Task: estimate the scalar-relativistic MP2 result for an isolated Mg⁰–Br⁰ atom pair (lowest state found, E(AB) − E(A) − E(B)) (remark: not checked against measurements).
Answer: interatomic potential energy U(r) at r = 1.2 Å 35.79 eV, interatomic potential energy U(r) at r = 1.3 Å 24.23 eV, interatomic potential energy U(r) at r = 1.4 Å 15.76 eV, interatomic potential energy U(r) at r = 1.5 Å 9.612 eV, interatomic potential energy U(r) at r = 1.6 Å 5.246 eV and interatomic potential energy U(r) at r = 1.8 Å 0.151 eV

Q: What does scalar-relativistic LDA give for an isolated pair of neutral Cu and Sn atoms (lowest electronic state found, relative to the separate atoms) (remark: not checked against measurements)?
A: The interatomic potential energy U(r) at r = 2.2 Å is -2.771 eV.

Q: What does scalar-relativistic ωB97M-V give for an isolated Zn⁰–In⁰ atom pair (lowest state found, E(AB) − E(A) − E(B)) (remark: not checked against measurements)?
A: The interatomic potential energy U(r) at r = 1.3 Å is 43.67 eV, the interatomic potential energy U(r) at r = 1.4 Å is 28.70 eV, the interatomic potential energy U(r) at r = 1.5 Å is 19.03 eV, the interatomic potential energy U(r) at r = 1.6 Å is 12.64 eV, the interatomic potential energy U(r) at r = 1.8 Å is 5.585 eV and the interatomic potential energy U(r) at r = 2 Å is 2.364 eV.

Task: estimate the scalar-relativistic MP2 result for an isolated Ti⁰–Cr⁰ atom pair (lowest state found, E(AB) − E(A) − E(B)) (remark: not checked against measurements).
Answer: interatomic potential energy U(r) at r = 0.25 Å 6177.9 eV, interatomic potential energy U(r) at r = 0.3 Å 3976.2 eV, interatomic potential energy U(r) at r = 0.35 Å 2657.8 eV, interatomic potential energy U(r) at r = 0.4 Å 1851.8 eV, interatomic potential energy U(r) at r = 0.45 Å 1341.9 eV and interatomic potential energy U(r) at r = 0.5 Å 1000.3 eV

Q: What does scalar-relativistic Hartree-Fock give for an isolated pair of neutral Sc and Nb atoms (lowest electronic state found, relative to the separate atoms) (remark: not checked against measurements)?
A: The interatomic potential energy U(r) at r = 2 Å is 2.765 eV.

Task: estimate the scalar-relativistic r2SCAN result for an isolated pair of neutral Ba and Lu atoms (lowest electronic state found, relative to the separate atoms) (remark: not checked against measurements).
Answer: interatomic potential energy U(r) at r = 0.4 Å 8440.5 eV, interatomic potential energy U(r) at r = 0.45 Å 5807.0 eV, interatomic potential energy U(r) at r = 0.5 Å 4129.9 eV, interatomic potential energy U(r) at r = 0.6 Å 2243.0 eV, interatomic potential energy U(r) at r = 0.7 Å 1273.5 eV and interatomic potential energy U(r) at r = 0.8 Å 752.6 eV

Task: estimate the scalar-relativistic Hartree-Fock result for an isolated C⁰–Ar⁰ atom pair (lowest state found, E(AB) − E(A) − E(B)) (remark: not checked against measurements).
Answer: interatomic potential energy U(r) at r = 2.4 Å 0.312 eV

Task: estimate the scalar-relativistic PBE0 result for an isolated Hf⁰–Pb⁰ atom pair (lowest state found, E(AB) − E(A) − E(B)) (remark: not checked against measurements; lacks spin-orbit coupling, which matters here).
Answer: interatomic potential energy U(r) at r = 2 Å 3.576 eV, interatomic potential energy U(r) at r = 2.2 Å 0.055 eV and interatomic potential energy U(r) at r = 2.4 Å -1.355 eV

Task: estimate the scalar-relativistic r2SCAN result for an isolated Al⁰–Os⁰ atom pair (lowest state found, E(AB) − E(A) − E(B)) (remark: not checked against measurements).
Answer: interatomic potential energy U(r) at r = 0.25 Å 9277.1 eV, interatomic potential energy U(r) at r = 0.3 Å 5910.3 eV, interatomic potential energy U(r) at r = 0.35 Å 3962.0 eV, interatomic potential energy U(r) at r = 0.4 Å 2760.5 eV, interatomic potential energy U(r) at r = 0.45 Å 1967.9 eV and interatomic potential energy U(r) at r = 0.5 Å 1422.2 eV

Task: estimate the scalar-relativistic r2SCAN result for an isolated pair of neutral Ne and Ge atoms (lowest electronic state found, relative to the separate atoms) (remark: not checked against measurements).
Answer: interatomic potential energy U(r) at r = 1.6 Å 3.200 eV, interatomic potential energy U(r) at r = 1.8 Å 1.415 eV, interatomic potential energy U(r) at r = 2 Å 0.615 eV, interatomic potential energy U(r) at r = 2.2 Å 0.249 eV, interatomic potential energy U(r) at r = 2.4 Å 0.086 eV and interatomic potential energy U(r) at r = 2.6 Å 0.016 eV

Q: What does scalar-relativistic PBE0 give for an isolated Mn⁰–Br⁰ atom pair (lowest state found, E(AB) − E(A) − E(B)) (remark: not checked against measurements)?
A: The interatomic potential energy U(r) at r = 0.25 Å is 9140.7 eV, the interatomic potential energy U(r) at r = 0.3 Å is 5994.8 eV, the interatomic potential energy U(r) at r = 0.35 Å is 4095.8 eV, the interatomic potential energy U(r) at r = 0.4 Å is 2778.8 eV, the interatomic potential energy U(r) at r = 0.45 Å is 1949.5 eV and the interatomic potential energy U(r) at r = 0.5 Å is 1415.9 eV.

Task: estimate the scalar-relativistic ωB97M-V result for an isolated Sc⁰–Ir⁰ atom pair (lowest state found, E(AB) − E(A) − E(B)) (remark: not checked against measurements; lacks spin-orbit coupling, which matters here).
Answer: interatomic potential energy U(r) at r = 1 Å 134.2 eV, interatomic potential energy U(r) at r = 1.1 Å 80.08 eV, interatomic potential energy U(r) at r = 1.2 Å 46.80 eV, interatomic potential energy U(r) at r = 1.3 Å 26.06 eV, interatomic potential energy U(r) at r = 1.4 Å 13.25 eV and interatomic potential energy U(r) at r = 1.5 Å 5.485 eV

Q: What does scalar-relativistic Hartree-Fock give for an isolated Be⁰–K⁰ atom pair (lowest state found, E(AB) − E(A) − E(B)) (remark: not checked against measurements)?
A: The interatomic potential energy U(r) at r = 0.07 Å is 9815.5 eV, the interatomic potential energy U(r) at r = 0.1 Å is 5833.0 eV, the interatomic potential energy U(r) at r = 0.125 Å is 4118.9 eV, the interatomic potential energy U(r) at r = 0.15 Å is 3065.3 eV, the interatomic potential energy U(r) at r = 0.2 Å is 1877.8 eV and the interatomic potential energy U(r) at r = 0.25 Å is 1233.7 eV.

Q: What does scalar-relativistic CCSD(T) give for an isolated pair of neutral Te and Os atoms (lowest electronic state found, relative to the separate atoms) (remark: not checked against measurements; lacks spin-orbit coupling, which matters here)?
A: The interatomic potential energy U(r) at r = 2 Å is -0.029 eV and the interatomic potential energy U(r) at r = 2.2 Å is -2.456 eV.

Q: What does scalar-relativistic CCSD(T) give for an isolated Ge⁰–Pb⁰ atom pair (lowest state found, E(AB) − E(A) − E(B)) (remark: not checked against measurements)?
A: The interatomic potential energy U(r) at r = 0.8 Å is 581.5 eV, the interatomic potential energy U(r) at r = 0.9 Å is 356.4 eV and the interatomic potential energy U(r) at r = 1 Å is 219.4 eV.

Task: estimate the scalar-relativistic LDA result for an isolated Sb⁰–La⁰ atom pair (lowest state found, E(AB) − E(A) − E(B)) (remark: not checked against measurements).
Answer: interatomic potential energy U(r) at r = 1.4 Å 67.77 eV, interatomic potential energy U(r) at r = 1.5 Å 46.56 eV, interatomic potential energy U(r) at r = 1.6 Å 31.46 eV, interatomic potential energy U(r) at r = 1.8 Å 13.23 eV, interatomic potential energy U(r) at r = 2 Å 3.689 eV and interatomic potential energy U(r) at r = 2.2 Å -1.061 eV

Task: estimate the scalar-relativistic Hartree-Fock result for an isolated Mg⁰–Ga⁰ atom pair (lowest state found, E(AB) − E(A) − E(B)) (remark: not checked against measurements).
Answer: interatomic potential energy U(r) at r = 0.2 Å 7115.0 eV, interatomic potential energy U(r) at r = 0.25 Å 4522.4 eV, interatomic potential energy U(r) at r = 0.3 Å 2959.0 eV, interatomic potential energy U(r) at r = 0.35 Å 2008.4 eV, interatomic potential energy U(r) at r = 0.4 Å 1404.4 eV and interatomic potential energy U(r) at r = 0.45 Å 1008.4 eV

Q: What does scalar-relativistic CCSD(T) give for an isolated pair of neutral Rh and Cs atoms (lowest electronic state found, relative to the separate atoms) (remark: not checked against measurements)?
A: The interatomic potential energy U(r) at r = 0.8 Å is 685.1 eV, the interatomic potential energy U(r) at r = 1 Å is 276.0 eV, the interatomic potential energy U(r) at r = 1.1 Å is 173.5 eV, the interatomic potential energy U(r) at r = 1.2 Å is 108.9 eV, the interatomic potential energy U(r) at r = 1.3 Å is 68.26 eV and the interatomic potential energy U(r) at r = 1.4 Å is 42.51 eV.

Task: estimate the scalar-relativistic LDA result for an isolated Ne⁰–Au⁰ atom pair (lowest state found, E(AB) − E(A) − E(B)) (remark: not checked against measurements).
Answer: interatomic potential energy U(r) at r = 0.6 Å 655.6 eV, interatomic potential energy U(r) at r = 0.7 Å 381.8 eV, interatomic potential energy U(r) at r = 0.8 Å 231.9 eV, interatomic potential energy U(r) at r = 0.9 Å 144.3 eV, interatomic potential energy U(r) at r = 1 Å 90.79 eV and interatomic potential energy U(r) at r = 1.1 Å 57.61 eV

Q: What does scalar-relativistic LDA give for an isolated pair of neutral Mn and Cd atoms (lowest electronic state found, relative to the separate atoms) (remark: not checked against measurements)?
A: The interatomic potential energy U(r) at r = 0.7 Å is 576.5 eV, the interatomic potential energy U(r) at r = 0.8 Å is 341.8 eV, the interatomic potential energy U(r) at r = 0.9 Å is 213.5 eV, the interatomic potential energy U(r) at r = 1 Å is 138.1 eV, the interatomic potential energy U(r) at r = 1.1 Å is 91.27 eV and the interatomic potential energy U(r) at r = 1.2 Å is 60.30 eV.

Q: What does scalar-relativistic MP2 give for an isolated N⁰–Hg⁰ atom pair (lowest state found, E(AB) − E(A) − E(B)) (remark: not checked against measurements)?
A: The interatomic potential energy U(r) at r = 1.8 Å is 1.860 eV, the interatomic potential energy U(r) at r = 2 Å is 0.996 eV, the interatomic potential energy U(r) at r = 2.2 Å is 0.578 eV and the interatomic potential energy U(r) at r = 2.4 Å is 0.336 eV.

Task: estimate the scalar-relativistic PBE0 result for an isolated Ti⁰–Mn⁰ atom pair (lowest state found, E(AB) − E(A) − E(B)) (remark: not checked against measurements).
Answer: interatomic potential energy U(r) at r = 0.5 Å 1026.5 eV, interatomic potential energy U(r) at r = 0.6 Å 527.3 eV, interatomic potential energy U(r) at r = 0.7 Å 278.7 eV, interatomic potential energy U(r) at r = 0.8 Å 153.2 eV, interatomic potential energy U(r) at r = 0.9 Å 87.06 eV and interatomic potential energy U(r) at r = 1 Å 49.83 eV

Q: What does scalar-relativistic MP2 give for an isolated pair of neutral Sc and Zn atoms (lowest electronic state found, relative to the separate atoms) (remark: not checked against measurements)?
A: The interatomic potential energy U(r) at r = 0.5 Å is 1135.0 eV, the interatomic potential energy U(r) at r = 0.6 Å is 597.1 eV, the interatomic potential energy U(r) at r = 0.7 Å is 341.1 eV, the interatomic potential energy U(r) at r = 0.8 Å is 209.1 eV, the interatomic potential energy U(r) at r = 0.9 Å is 133.8 eV and the interatomic potential energy U(r) at r = 1 Å is 86.84 eV.

Q: What does scalar-relativistic Hartree-Fock give for an isolated pair of neutral Cu and Ir atoms (lowest electronic state found, relative to the separate atoms) (remark: not checked against measurements; lacks spin-orbit coupling, which matters here)?
A: The interatomic potential energy U(r) at r = 1.6 Å is 11.57 eV, the interatomic potential energy U(r) at r = 1.8 Å is 4.616 eV, the interatomic potential energy U(r) at r = 2 Å is 1.585 eV and the interatomic potential energy U(r) at r = 2.2 Å is 0.305 eV.